polar orthorhombic (Pca21) ZrO2 with Al on 6.25% of the cation sites, Ga on 6.25% of the cation sites and compensating vacancies on 3.12% of the O sites, stress-free, one quasi-random Zr28Al2Ga2O62 cell by HSE06 hybrid DFT (remark: not checked against measurements; the polar phase is strongly distorted) → mean optical permittivity 4.48
monoclinic (P21/c) ZrO2 with La on 6.25% of the cation sites and V on 6.25% of the cation sites, stress-free, one quasi-random Zr28La2V2O64 cell by r²SCAN+rVV10 (remark: not checked against measurements) → mean optical permittivity 5.01
orthorhombic Pca2_1 Hf0.5Zr0.5O2 with Al and Ge on 6.25% and 3.12% of the cation sites and compensating V_O on 1.56% of the O sites, stress-free, one quasi-random Zr15Hf14Al2GeO63 cell by HSE06 hybrid DFT (remark: not checked against measurements; the polar phase is strongly distorted) → mean optical permittivity 4.44
polar orthorhombic (Pca21) ZrO2 with Ta on 12.5% of the cation sites and compensating vacancies on 3.12% of the cation sites, stress-free, one quasi-random Zr27Ta4O64 cell by r2SCAN meta-GGA (remark: not checked against measurements) → mean optical permittivity 5.09